First-principles data

With PBE, we obtain for ZrTiGe2 in Amm2 (-0.75% uniaxial strain along [100]) a density of states within about 0.2 eV of the Fermi level of 0.451 states/eV per atom, an energy relative to the unstrained cell of 0.346 meV/atom and a uniaxial stress, positive in tension of -0.779 GPa.